Rh2FeSi (I4/mmm)
functional: r²SCAN
net magnetic moment μ: 1.03 μB per atom

ZrTi2AgN (P4/mmm)
functional: r²SCAN
absolute value of eQV_zz/h at the nitrogen nucleus: 0.199 MHz
position of the highest-frequency peak in the nitrogen NQR spectrum: 0.149 MHz

Pd8ZnSe2 (Cm)
functional: r²SCAN
Drude plasma frequency: 2.72 eV
RMS Fermi velocity: 3.21 ×10⁵ m/s
ρ·λ: 22.8 ×10⁻¹⁶ Ω m²
min. plasma freq.: 2.35 eV
maximum plasma frequency: 3.22 eV
product of resistivity and electron mean free path along the most favourable axis: 16.8 ×10⁻¹⁶ Ω m²

C16H14BaO8 (C2/c)
functional: r2SCAN+rVV10
m_h* (∥ a): 11 m0
effective hole mass parallel to b: 15 m0
effective mass of holes along c*: 34 m0

In3SnI5 (C2/c)
functional: r2SCAN+rVV10
d_NN(Sn–I): 3.04 angstrom
d_NN(In–I): 3.31 angstrom

C18H14N2O2 (P-1)
functional: r2SCAN+rVV10 shifted to the HSE06 gap
photon energy at which the direct absorption coefficient reaches 1 μm⁻¹: 3.62 eV
theoretical offset of the absorption onset above the band gap: 0.12 eV
photon energy at which the direct absorption coefficient reaches 10 μm⁻¹: 3.73 eV
direct absorption coefficient at 589 nm: 0.00 per μm
ideal PCE at 0.5 μm absorber thickness (direct transitions only): 0.7 %

CuRe2(NH3)4O8 (P-1)
functional: r2SCAN+U+rVV10
depth of the other spin channel's band edge below the valence band maximum: 0.99 eV
opposite-spin conduction band edge above the CBM: 0.52 eV

Sr2SeAt2 (P-3m1)
functional: r2SCAN+rVV10
m_h (∥ ab): 1.2 m0
c-axis hole effective mass: 1.4 m0

Cs2RbPuO5 (Immm)
functional: r²SCAN
volume: 21.3 Å^3/atom

AgBi3O6 (Cmc21)
functional: r²SCAN
interband imaginary permittivity ε″ at 3 eV: 1.8
interband imaginary permittivity ε″ at 5 eV: 6.5

In5Al (I4/mcm)
functional: r²SCAN
absorption cross section per particle volume (C_abs/V) for a small sphere immersed in water, 400 to 700 nm: 4.4 μm²/μm³
absorption cross section per particle volume (C_abs/V) for a small sphere immersed in water, 700 to 1350 nm: 1.2 μm²/μm³

Ir4InB4 (P42/n)
functional: r²SCAN
average Bader charge of Ir: -0.47 e
average Bader charge of In: 1.05 e
average Bader charge of B: 0.20 e

Au7ZnAl2 (I4/mmm)
functional: r²SCAN
interband imaginary permittivity ε″ at 3 eV: 5.8
interband imaginary permittivity ε″ at 5 eV: 4.4

C16H6Cu2N16 (P21/c)
functional: r2SCAN+rVV10
bulk modulus K: 17 GPa

Sr3ScCrO6 (R-3c)
functional: r2SCAN+U
m_h (∥ ab): 16 m0
c-axis hole effective mass: 9.6 m0

K2PbHgBr6 (R3)
functional: r2SCAN+rVV10
electron mass m* in the basal (ab) plane: 0.44 m0
electron effective mass m_e* along the c direction: 0.46 m0

YIn2F4 (I4/mmm)
functional: r²SCAN
interband imaginary permittivity ε″ at 0.5 eV: 0.01
interband imaginary permittivity ε″ at 0.75 eV: 3.5
interband imaginary permittivity ε″ at 1 eV: 9.6
interband imaginary permittivity ε″ at 1.25 eV: 7.6
interband imaginary permittivity ε″ at 1.5 eV: 3.0
interband imaginary permittivity ε″ at 2 eV: 1.1

zirconium dialuminide (P63/mmc)
functional: r²SCAN
product of resistivity and electron mean free path along the least favourable axis: 60.7 ×10⁻¹⁶ Ω m²

PbBiInCl6 (P-31c)
functional: r2SCAN+rVV10
6s orbital population per Pb atom (occupied states): 2.0
centroid of the occupied Pb 6s PDOS (E_VBM = 0): -6.97 eV
6p orbital population per Pb atom (occupied states): 1.2
6s orbital population per Bi atom (occupied states): 2.0
centroid of the occupied Bi 6s PDOS (E_VBM = 0): -10.06 eV
6p orbital population per Bi atom (occupied states): 1.8

NiIr (C2/m)
functional: r²SCAN
theoretical energy band gap: 0.00 eV

TiNbZnIn (Pmmm)
functional: r²SCAN
Drude plasma frequency: 4.06 eV
RMS Fermi velocity: 4.52 ×10⁵ m/s
ρ·λ: 14.8 ×10⁻¹⁶ Ω m²
min. plasma freq.: 3.07 eV
maximum plasma frequency: 4.50 eV
product of resistivity and electron mean free path along the most favourable axis: 13.0 ×10⁻¹⁶ Ω m²

Ba2ThF8 (I4/mmm)
functional: r²SCAN
volume: 20.6 Å^3/atom

SrZn4Ga3 (P4/mmm)
functional: r²SCAN
L*: 77
a*: 0.00
b* value: -1
C*_ab: 1

NiRh2Ir (Pmmm)
functional: r²SCAN
volume: 13.2 Å^3/atom